compound; space group; case; theory; remark; result
intermetallic Nb₃Cr; Fm3̄m; manganese-on-chromium substitution, site fraction 1/8; WC; -; mean density of states in a window of roughly ±0.4 eV centred on EF 1.281 states/eV per atom
Nb5Pd2; I4/mmm; neutral C interstitial, 35-atom cell; PBEsol; -; mean density of states in a window of roughly ±0.4 eV centred on EF 0.851 states/eV per atom
SiSbTe₃; Cm; -; rev-vdW-DF2; -; mean density of states in a window of roughly ±0.4 eV centred on EF 0.440 states/eV per atom
titanium palladium phosphide TiPdP; Pnma; -; HSE06; -; mean density of states in a window of roughly ±0.4 eV centred on EF 0.490 states/eV per atom
MnNi14Sn; P4/mmm; neutral Ni vacancy (site 2 of 5), 32-atom cell; SOGGA; -; "mean density of states in a window of roughly ±0.4 eV centred on EF 1.338 states/eV per atom; electron spin polarization in an energy window around EF -38.80 %; total spin magnetic moment of the cell 19.14 μB; largest local spin magnetic moment μ_spin 3.232 μB"
hafnium cobalt nickel silicide HfCo₂NiSi₅; P3m1; germanium-on-silicon substitution (site 5 of 5), site fraction 1/20; AM05; -; mean density of states in a window of roughly ±0.4 eV centred on EF 0.384 states/eV per atom
In₂BNP₂; P3m1; silicon-on-boron substitution, site fraction 1/4; optB88-vdW; -; mean density of states in a window of roughly ±0.4 eV centred on EF 0.164 states/eV per atom
intermetallic Ba₂Au₄Ga₃Sn; P4̄m2; neutral vacancy on the gallium sublattice (4-fold site), 30 atoms per supercell; SOGGA11; -; mean density of states in a window of roughly ±0.4 eV centred on EF 0.483 states/eV per atom
Heusler-type Mn₃Si; -; copper-on-silicon substitution, site fraction 1/8; PBEsol; doubtful; "mean density of states in a window of roughly ±0.4 eV centred on EF 1.002 states/eV per atom; electron spin polarization in an energy window around EF 65.59 %; total spin magnetic moment of the cell 5.767 μB; largest local spin magnetic moment μ_spin 2.275 μB"
Hf3Co4Ge2Si2; Immm; -; r²SCAN; -; mean density of states in a window of roughly ±0.4 eV centred on EF 0.591 states/eV per atom
yttrium tantalum nitride YTaN₂; R3̄m; -; optB88-vdW; -; mean density of states in a window of roughly ±0.4 eV centred on EF 0.334 states/eV per atom
intermetallic Ta₃Mn; Pm3̄n; neutral manganese antisite on the tantalum site, 32 atoms per supercell; r²SCAN; -; mean density of states in a window of roughly ±0.4 eV centred on EF 0.954 states/eV per atom